Computed values

## a-HfO$_{2}$ with OH at 6.7 per nm², then bromine-substituted (Br for OH, 1.7 per nm²), recoil ejection of HfBr from the surface, 16.45 eV recoil of HfBr as a whole along the outward surface normal, 5 Hf-O bonds to the surface, Hf 2.58 Å below the highest atom, 1.19 nm² cell, 0 K, single trajectory, departing fragment = kicked atoms plus any ligands still attached, minus any atoms that broke away
r2SCAN molecular dynamics results
remark: may be off, as the trajectory didn't conserve energy well; a learned potential made the glass
backward pull on the departing fragment at 172.28 fs: 2.38 eV/Å
backward pull on the departing fragment at 223.28 fs: -1.01 eV/Å
backward pull on the departing fragment at 271.28 fs: 0.66 eV/Å
backward pull on the departing fragment at 323.1 fs: 1.94 eV/Å

## clean Si(100)-p(2×2) buckled-dimer surface after addition of 10.2 Br atoms per nm², recoil ejection of Br from the surface, kick along the outward normal to the Br atom, which has 1 Br-Si bond to the surface and is outermost, 1.18 nm² cell at 0 K, one trajectory after a recoil of 3.014 eV, the departing fragment being the kicked atoms with any ligands that hung on them, less any that have broken away
r2SCAN molecular dynamics results
backward pull on the departing fragment at 21.94 fs: 1.55 eV/Å
backward pull on the departing fragment at 41.2 fs: 1.85 eV/Å
backward pull on the departing fragment at 72.99 fs: 1.10 eV/Å
backward pull on the departing fragment at 112.74 fs: 1.45 eV/Å
backward pull on the departing fragment at 220.06 fs: -0.14 eV/Å
backward pull on the departing fragment at 295.57 fs: 0.57 eV/Å

## monoclinic ZrO$_{2}$(001) after fluorination, with 7.5 bridging F per nm², recoil ejection of ZrF2 from the surface, ZrF$_{2}$ (bridging ligands included) given a 13.88 eV kick normal to and out of the surface, 4 Zr-O and 2 F-Zr bonds to the surface, Zr lying 1.14 Å below the top atom, 1.07 nm² lateral cell, 0 K, one MD run, desorbing fragment = kicked atoms with retained ligands, minus any fragments that broke loose
r2SCAN molecular dynamics results
backward pull on the departing fragment at 13.13 fs: 6.30 eV/Å
backward pull on the departing fragment at 24.28 fs: 5.20 eV/Å
backward pull on the departing fragment at 39.28 fs: 3.85 eV/Å
backward pull on the departing fragment at 56.26 fs: 2.91 eV/Å
backward pull on the departing fragment at 76.46 fs: 3.91 eV/Å
backward pull on the departing fragment at 102.79 fs: -0.63 eV/Å